First-principles data

| Compound | Space group | Functional | r2SCAN-calculated ε_inf |
|---|---|---|---|
| inverse perovskite LiSrH3 | - | r²SCAN | 4.29 |
| orthorhombic HgBe5I12 | I222, #23 | r²SCAN | 3.43 |
| hexagonal KBaBi | P63/mmc, #194 | r²SCAN | 8.75 |
| chalcopyrite MgSiN2 | I-42d | r²SCAN | 4.15 |
| tetragonal ordered In0.2Al0.8Sb | I-4, #82 | r²SCAN | 10.81 |
| rhombohedral BaSbO3 | R-3, #148 | r²SCAN | 6.02 |
| trigonal ordered Ga2SiAsTe0.5Se1.5 | P3m1, #156 | r²SCAN | 8.38 |
| orthorhombic MgAl2SiN4 | Cmc21, #36 | r²SCAN | 4.17 |